DFT results

formula; system; method; remark; ¹¹⁵In nuclear quadrupole coupling constant (C_Q) [MHz]; electric-field-gradient (EFG) asymmetry η
amorphous In2O3; "In atom (with a share of the trapped electrons; neighbours O at 2.22, 2.23, 2.23 and 2.33 Å; nearest metal In at 3.33 Å; 3.0 Å from the defect) at interstitial H (charge -1; as a hydroxyl; nearest metals In at 2.5 Å, In at 2.6 Å, In at 2.8 Å, In at 2.9 Å and In at 3.0 Å)"; HSE06 on r2SCAN geometries; "such values missed their lab check, which had only other elements; a learned potential made the glass; it may ionize in a larger cell; metals trap two of the electrons, and in HSE06 such forms are almost never as stable as charge +1; includes a lasting rearrangement of the glass"; 159; 0.39